When AlB2-type yttrium diboride (r2SCAN structure) is calculated with HSE06 + Boltzmann transport with a constant mean free path (remark: the same calculation in r2SCAN missed its lab check; the mean Hall coefficient's sign depends on the scattering that is assumed), the ordinary low-field Hall coefficient RH for B ∥ a at 295 K (negative for electrons) is 0.756 ×10⁻¹⁰ m³/C, the weak-field ordinary Hall constant at 295 K for a c-axis field (positive if hole-like) is -1.20 ×10⁻¹⁰ m³/C and the directionally averaged low-field Hall coefficient R0 at T = 295 K is 0.106 ×10⁻¹⁰ m³/C.
When quicksilver [P6/mmm] (r2SCAN structure) is calculated with LAK + Boltzmann transport with a constant mean free path (remark: the same calculation in r2SCAN missed its lab check; the lattice has imaginary phonons at 295 K in one or more functionals), the ordinary low-field Hall coefficient RH for B ∥ a at 295 K (negative for electrons) is -12.5 ×10⁻¹⁰ m³/C, the weak-field ordinary Hall constant at 295 K for a c-axis field (positive if hole-like) is -13.2 ×10⁻¹⁰ m³/C and the directionally averaged low-field Hall coefficient R0 at T = 295 K is -12.7 ×10⁻¹⁰ m³/C.
When pyrite-type rhodium diselenide [Pa-3] (r2SCAN structure) is calculated with LAK + Boltzmann transport with a constant relaxation time (remark: the same calculation in r2SCAN missed its lab check on Hall coefficients for a constant mean free path), the ordinary Hall effect (OHE) coefficient at 295 K (weak field, negative for electrons) is -2.60 ×10⁻¹⁰ m³/C.
When LaRh₃Si₂ (lanthanum rhodium silicide) [P6/mmm] (r2SCAN structure) is calculated with LAK + Boltzmann transport with a constant relaxation time (remark: the same calculation in r2SCAN missed its lab check on Hall coefficients for a constant mean free path; so anisotropic that a polycrystal's value can lie far from the mean), the ordinary low-field Hall coefficient RH for B ∥ a at 295 K (negative for electrons) is 0.282 ×10⁻¹⁰ m³/C, the weak-field ordinary Hall constant at 295 K for a c-axis field (positive if hole-like) is -9.19 ×10⁻¹⁰ m³/C and the directionally averaged low-field Hall coefficient R0 at T = 295 K is -2.88 ×10⁻¹⁰ m³/C.
We ran LAK + Boltzmann transport with a constant relaxation time on ScCuSi (scandium copper silicide) [Pnma] (r2SCAN structure, axes b < a < c) (remark: the same calculation in r2SCAN missed its lab check on Hall coefficients for a constant mean free path) and found that its ordinary low-field Hall coefficient RH for B ∥ a at 295 K (negative for electrons) is 9.70 ×10⁻¹⁰ m³/C, its ordinary RH (B ∥ b, B → 0, 295 K) is -1.74 ×10⁻¹⁰ m³/C, its weak-field ordinary Hall constant at 295 K for a c-axis field (positive if hole-like) is 18.1 ×10⁻¹⁰ m³/C and its directionally averaged low-field Hall coefficient R0 at T = 295 K is 8.69 ×10⁻¹⁰ m³/C.
When ScCoB₄ (scandium cobalt boride) [Pbam] (r2SCAN structure, axes c < a < b) is calculated with r²SCAN + Boltzmann transport with a constant mean free path (remark: this method missed its lab check; the mean Hall coefficient's sign depends on the scattering that is assumed; the bands' parts of the mean Hall coefficient nearly cancel, so unequal scattering could change even its sign), the ordinary low-field Hall coefficient RH for B ∥ a at 295 K (negative for electrons) is -0.785 ×10⁻¹⁰ m³/C, the ordinary RH (B ∥ b, B → 0, 295 K) is 3.09 ×10⁻¹⁰ m³/C, the weak-field ordinary Hall constant at 295 K for a c-axis field (positive if hole-like) is -4.39 ×10⁻¹⁰ m³/C and the directionally averaged low-field Hall coefficient R0 at T = 295 K is -0.697 ×10⁻¹⁰ m³/C.
When ZrTi₂Ga₄ intermetallic [I4/mmm] (r2SCAN structure) is calculated with r²SCAN + spin-orbit coupling + Boltzmann transport with a constant mean free path (remark: the same calculation in r2SCAN missed its lab check; so anisotropic that a polycrystal's value can lie far from the mean), the ordinary low-field Hall coefficient RH for B ∥ a at 295 K (negative for electrons) is 3.07 ×10⁻¹⁰ m³/C, the weak-field ordinary Hall constant at 295 K for a c-axis field (positive if hole-like) is 1.41 ×10⁻¹⁰ m³/C and the directionally averaged low-field Hall coefficient R0 at T = 295 K is 2.52 ×10⁻¹⁰ m³/C.
We ran LAK + Boltzmann transport with a constant mean free path on NiSi [Pmmn] (r2SCAN structure, axes a < b < c) (remark: the same calculation in r2SCAN missed its lab check; the mean Hall coefficient's sign depends on the scattering that is assumed) and found that its ordinary low-field Hall coefficient RH for B ∥ a at 295 K (negative for electrons) is -1.40 ×10⁻¹⁰ m³/C, its ordinary RH (B ∥ b, B → 0, 295 K) is -3.95 ×10⁻¹⁰ m³/C, its weak-field ordinary Hall constant at 295 K for a c-axis field (positive if hole-like) is 0.180 ×10⁻¹⁰ m³/C and its directionally averaged low-field Hall coefficient R0 at T = 295 K is -1.73 ×10⁻¹⁰ m³/C.
We ran r²SCAN + Boltzmann transport with a constant relaxation time on Rh3Pb2S2 [R-3m] (r2SCAN structure) (remark: this method missed its lab check on Hall coefficients for a constant mean free path) and found that its ordinary low-field Hall coefficient RH for B ∥ a at 295 K (negative for electrons) is -5.86 ×10⁻¹⁰ m³/C, its weak-field ordinary Hall constant at 295 K for a c-axis field (positive if hole-like) is -0.484 ×10⁻¹⁰ m³/C and its directionally averaged low-field Hall coefficient R0 at T = 295 K is -4.07 ×10⁻¹⁰ m³/C.
We ran LAK + Boltzmann transport with a constant mean free path on rocksalt scandium monophosphide [Fm-3m] (r2SCAN structure) (remark: the same calculation in r2SCAN missed its lab check; the mean Hall coefficient's sign depends on the scattering that is assumed) and found that its ordinary Hall effect (OHE) coefficient at 295 K (weak field, negative for electrons) is -7.26 ×10⁻¹⁰ m³/C.
When KPb2 [P63/mmc] (r2SCAN structure) is calculated with r²SCAN + Boltzmann transport with a constant mean free path (remark: this method missed its lab check; the bands' parts of the mean Hall coefficient nearly cancel, so unequal scattering could change even its sign), the ordinary low-field Hall coefficient RH for B ∥ a at 295 K (negative for electrons) is -2.30 ×10⁻¹⁰ m³/C, the weak-field ordinary Hall constant at 295 K for a c-axis field (positive if hole-like) is 0.800 ×10⁻¹⁰ m³/C and the directionally averaged low-field Hall coefficient R0 at T = 295 K is -1.26 ×10⁻¹⁰ m³/C.
We ran LAK + Boltzmann transport with a constant mean free path on Na₅Sn₂ intermetallic [R-3m] (r2SCAN structure) (remark: the same calculation in r2SCAN missed its lab check; a component's sign depends on the scattering that is assumed) and found that its ordinary low-field Hall coefficient RH for B ∥ a at 295 K (negative for electrons) is 11.2 ×10⁻¹⁰ m³/C, its weak-field ordinary Hall constant at 295 K for a c-axis field (positive if hole-like) is -0.438 ×10⁻¹⁰ m³/C and its directionally averaged low-field Hall coefficient R0 at T = 295 K is 7.35 ×10⁻¹⁰ m³/C.